## AgYOSe [R-3m], (11-20) slab, film thickness 7.9 Å
r2SCAN+rVV10 results
electron affinity: 3.8 eV

## FeAs2O [Pmc21]
r2SCAN+rVV10 results
largest spin moment on one atom: 3.182 μB

## RhCr8 [I4/mmm]
hybrid DFT (HSE06) results
remark: doubtful: it includes the strain energy of another functional's geometry
formation energy: 1.0 eV/atom

## CuRh8 [I4/mmm], (100) slab, film thickness 8.0 Å
r2SCAN+D3(BJ) results
surface energy: 3.0 J/m2

## In3GaSb4 [P-4m2], neutral In vacancy (site 1 of 2), 32-atom cell, from the pure elements
optB86b-vdW results
remark: doubtful: it includes the strain energy of another functional's geometry
formation energy: 1.6 eV

## Sn2La6NO [Fm-3m], Ga(Sn) defect, 1 in every 8 substituted
hybrid DFT (HSE06) results
remark: doubtful
substitution energy: 0.8 eV

## InCuPdTi [F-43m], (110) slab, film thickness 11.1 Å
DFT-LDA results
work function: 4.6 eV

## Zr2HfC3 [P-3m1], (10-10) slab, film thickness 14.2 Å
DFT (PBEsol) results
work function: 3.6 eV

## beta-GaSe [P63/mmc], Bi substituting for Se, 1 in 16
TM results
remark: doubtful
net spin moment of the cell: 0.385 μB
largest spin moment on one atom: 0.097 μB

## TiV2O5 [Cmcm], (001) slab, film thickness 9.7 Å
HISS results
remark: doubtful: this k-mesh is coarse for a metal
electron affinity: 2.6 eV

## SnPbSSe [R-3m], Al(Sn) defect, 1 in every 8 substituted
DFT (r2SCAN) results
lattice constant a: 4.237 Å
lattice constant c: 41.21 Å
mean distance from the doped site to its 6 nearest neighbours: 2.658 Å
change in volume per atom: -1.036 %

## ordered PuSb0.25P0.75 [Pm-3m]
HSE12s results
remark: doubtful: it includes the strain energy of another functional's geometry
energy of mixing from PuSb and PuP in the Fm-3m structure: 3.151 meV/atom

## Ca3PtGa3Sn2 [P31m], neutral Sn vacancy, 27-atom cell, from the pure elements
r2SCAN+SOC results
remark: doubtful: it includes the strain energy of another functional's geometry
formation energy: 0.9 eV

## AgCaGe2 [Pnma], Y(Ca) defect, 1 in every 8 substituted
GAM results
remark: doubtful: it includes the strain energy of another functional's geometry
substitution energy: -0.3 eV

## Ga3Co4CaSrB [C2]
MACE-MPA-0 (machine-learned potential) results
shear modulus (Hill average): 26.19 GPa
Young's modulus (Hill average): 70.39 GPa
highest zone-centre vibration of the computed cell: 553.0 cm⁻¹
Poisson's ratio (Hill average): 0.344
longitudinal speed of sound in a polycrystal: 4.381 km/s
transverse speed of sound in a polycrystal: 2.137 km/s

## PdAg5Pt2Mg4 [Cm]
hybrid DFT (HSE06) results
remark: doubtful: it includes the strain energy of another functional's geometry
energy of mixing from Mg2PtPd3 and Mg2PtAg3 in the Cmmm structure: -6.770 meV/atom

## Sn2Al3FeY3 [P-62m], (10-10) slab, film thickness 6.2 Å
hybrid DFT (HSE06) results
computed band gap: 0.0 eV

## Sn2AuLi2 [I41/amd], (001) slab, film thickness 9.8 Å
PET-OMAD-S (machine-learned potential) results
surface energy: 0.9 J/m2

## Sc2Zn2O5 [P-3m1]
DFT (PBEsol) results
lowest optical phonon at the zone centre (negative if imaginary): 50.74 cm⁻¹

## BaBS3 [P1], neutral Va(B) defect (site 2 of 2), relative to the pure elements, supercell of 30 atoms
DFT (PBEsol) results
formation energy: 2.7 eV

## GaAl5Ag12 [P-62m]
WC results
density of states within about 0.4 eV of the Fermi level: 0.275 states/eV per atom

## In3Hg2ZnP3S3 [Cm]
hybrid DFT (HSE06) results
energy of mixing from HgInPS and ZnInPS in the R3m structure: -3.944 meV/atom

## CuSrNaF6 [P312], neutral Va(F) defect, relative to the pure elements, supercell of 27 atoms
SevenNet-l3i5 (machine-learned potential) results
formation energy: 1.8 eV

## YLaO3 [P3m1], neutral Va(La) defect, periodic cell with 30 atoms
rSCAN results
computed widest gap near the Fermi level: 4.429 eV
computed gap between filled and empty levels: 0.000 eV

## ordered In0.2Ga0.8N [P1]
DFT (r2SCAN) results
lattice constant a: 3.247 Å
lattice constant b: 5.636 Å
lattice constant c: 7.291 Å
density: 6.318 g/cm³
mean distance to the nearest neighbour: 1.966 Å
mean distance from Ga to its 4 nearest neighbours: 1.961 Å

## Al3PAsSb [C222], neutral Va(Sb) defect (site 2 of 2), relative to the pure elements, supercell of 72 atoms
PBEsol+D3 results
remark: doubtful: it includes the strain energy of another functional's geometry
formation energy: 1.9 eV

## Zr2Ag [I4/mmm], Pb substituting for Ag, 1 in 9
DFT (PBEsol) results
substitution energy: 0.1 eV

## CrB-type ScSi [Cmcm]
hybrid DFT (HSE06) results
density of states within about 0.4 eV of the Fermi level: 0.397 states/eV per atom

## In3ZrHf3 [P63/m]
hybrid DFT (HSE06) results
remark: doubtful: it includes the strain energy of another functional's geometry
formation energy: -0.2 eV/atom

## FeNb2 [I4/mcm], Mn(Fe) defect, 1 in every 8 substituted
DFT (r2SCAN) results
density of states within about 0.4 eV of the Fermi level: 1.119 states/eV per atom

## V2Mo13 [P-1]
DFT (r2SCAN) results
computed band gap: 0.0 eV

## CaZr3N4 [P63/mmc], neutral Ca vacancy, 48-atom cell
DFT (PBEsol) results
density of states within about 0.4 eV of the Fermi level: 0.223 states/eV per atom